Relaxed structures from a DFT study of the reaction Ni(tmeda)Cl2* → Ni(CH3N(CH3)CH2CHN(CH3)CH3)Cl2* + H* on Al/Ni-terminated NiAl(110) precovered with 5.5 C2H5 per nm²

They can include metastable forms and reference structures, such as a clean host or a free molecule. Learned potentials proposed many of the starting structures, and made any amorphous part.

A slab (Al56C18H45Ni56), relaxed in rev-vdW-DF2 with the first 56 atoms held:
175
Lattice="14.112 0 0 -4.704 11.6418 0 0 0 27.5" pbc="T T F"
Ni 0 0 6
Ni 7.056 0 6
Al 4.704 0.832 6
Al 11.76 0.832 6
Ni 2.352 1.663 6
Ni 9.408 1.663 6
Al 0 2.495 6
Al 7.056 2.495 6
Ni 4.704 3.326 6
Ni 11.76 3.326 6
Al 2.352 4.158 6
Al 9.408 4.158 6
Ni 0 4.989 6
Ni 7.056 4.989 6
Al -2.352 5.821 6
Al 4.704 5.821 6
Ni 2.352 6.652 6
Ni 9.408 6.652 6
Al 0 7.484 6
Al 7.056 7.484 6
Ni -2.352 8.316 6
Ni 4.704 8.316 6
Al 2.352 9.147 6
Al 9.408 9.147 6
Ni 0 9.979 6
Ni 7.056 9.979 6
Al -2.352 10.81 6
Al 4.704 10.81 6
Ni 3.528 0 8.037
Ni 10.584 0 8.037
Al 1.176 0.832 8.037
Al 8.232 0.832 8.037
Ni 5.88 1.663 8.037
Ni 12.936 1.663 8.037
Al 3.528 2.495 8.037
Al 10.584 2.495 8.037
Ni 1.176 3.326 8.037
Ni 8.232 3.326 8.037
Al -1.176 4.158 8.037
Al 5.88 4.158 8.037
Ni 3.528 4.989 8.037
Ni 10.584 4.989 8.037
Al 1.176 5.821 8.037
Al 8.232 5.821 8.037
Ni -1.176 6.652 8.037
Ni 5.88 6.652 8.037
Al 3.528 7.484 8.037
Al 10.584 7.484 8.037
Ni 1.176 8.316 8.037
Ni 8.232 8.316 8.037
Al -1.176 9.147 8.037
Al 5.88 9.147 8.037
Ni -3.528 9.979 8.037
Ni 3.528 9.979 8.037
Al 1.176 10.81 8.037
Al 8.232 10.81 8.037
Ni 0.027 -0.001 9.963
Ni 7.1 0.002 10.023
Al 4.688 0.781 10.025
Ni 2.349 1.607 10.014
Al 0.01 2.471 10.001
Al 7.051 2.464 10.044
Ni 11.739 3.286 10.037
Al 9.432 4.125 10.043
Ni 0.056 4.972 10.03
Ni 7.037 4.973 10.043
Al 7.1 7.46 10.01
Al 2.386 9.104 9.989
Al 9.453 9.121 10.015
Ni -0.011 9.926 10.019
Al 11.756 0.799 10.055
Ni 4.717 3.325 10.052
Al 2.38 4.134 10.06
Al -2.313 5.798 10.116
Al 0.025 7.433 10.054
Ni 7.073 9.935 10.057
Al -2.324 10.769 10.062
Al 4.746 10.8 10.06
Ni 9.393 1.627 10.202
Al 4.743 5.811 10.191
Ni 2.419 6.619 10.222
Ni 9.489 6.639 10.18
Ni -2.321 8.253 10.242
Ni 4.745 8.261 10.206
Ni 5.83 1.568 11.892
Ni 12.986 1.634 11.924
Ni 1.182 3.217 11.925
Ni 8.178 3.294 11.915
Ni 1.246 8.319 11.876
Ni 8.306 8.355 11.91
Ni -3.547 9.941 11.92
Ni 3.503 9.941 11.866
Ni 10.625 0.011 12.046
Al -1.118 4.074 12.011
Ni 10.616 4.92 12.029
Al 8.23 5.72 12.05
Al 1.222 10.756 12.005
Al 8.318 10.824 12.047
Al 1.155 0.789 12.133
Al 3.502 2.391 12.055
Ni 3.479 4.856 12.066
Ni -1.061 6.621 12.066
Ni 6.129 6.855 12.082
Ni -1.148 11.608 12.053
Al 10.637 2.441 12.209
Al 5.869 4.058 12.228
Al -1.093 9.154 12.234
Al 5.939 9.256 12.22
Al 1.193 5.705 12.252
Al 8.194 0.769 12.406
Al 3.601 7.442 12.455
Al 10.66 7.417 12.491
C 7.456 6.999 13.737
H 8.103 7.935 13.685
H 3.723 4.954 13.842
C 10.229 3.507 13.944
C 4.753 4.462 13.929
H -1.301 11.467 13.912
H 5.601 11.53 13.935
H 10.549 4.587 13.954
C 0.08 6.211 13.992
H 8.261 6.242 13.972
H -0.925 6.723 13.967
C -1.289 10.336 13.983
C 6.04 10.492 13.974
H 9.151 3.558 14.177
H 6.536 1.167 14.28
H 5.328 5.301 14.332
C 7.634 1.043 14.381
H 0.724 6.992 14.418
C 3.203 7.834 14.45
H 2.236 8.367 14.377
H 5.207 9.949 14.448
H -2.306 10.128 14.35
H 4.02 2.502 14.636
C 10.68 7.671 14.554
H 7.993 2.038 14.692
H -0.847 4.337 14.656
H -2.462 8.163 14.729
H 3.912 8.632 14.73
H 0.779 10.221 14.714
H 7.918 11.383 14.659
H 9.925 8.451 14.76
H 12.021 2.586 14.855
H 7.853 9.633 14.917
C 7.245 10.549 14.922
C 4.609 3.367 14.992
H 0.879 4.408 14.984
C -0.036 5.02 14.955
C 10.962 2.781 15.089
C 6.744 7.13 15.101
H 5.861 7.778 15.055
C -0.243 9.985 15.051
H 2.956 10.63 15.163
H 10.494 1.803 15.28
H 5.591 2.972 15.292
H 2.521 5.928 15.323
H -0.255 8.911 15.299
C 7.914 0.012 15.479
H 11.372 5.804 15.467
H 9.609 5.971 15.484
H 6.425 6.148 15.477
C 10.553 6.533 15.569
C 3.129 6.807 15.583
H 8.973 0.006 15.776
H 4.102 3.753 15.895
H 4.121 6.433 15.869
H 7.436 7.544 15.854
H 10.917 3.36 16.029
H -0.256 5.36 15.983
H -0.42 10.545 15.986
H 6.916 10.718 15.963
H 7.325 0.229 16.388
H 2.677 7.254 16.487
H 10.6 6.921 16.602
